Computed values

With HSE06 with spin-orbit coupling, we obtain for CuAlTeS (Cc) an Eg,dir − Eg (HSE06+SOC) of 0.00 eV and a HSE06 band gap reduction due to spin-orbit coupling of 0.06 eV. Calculations on BaSnO2 (C2/c) with r2SCAN yield a net magnetization of 0.0 μ_B/atom.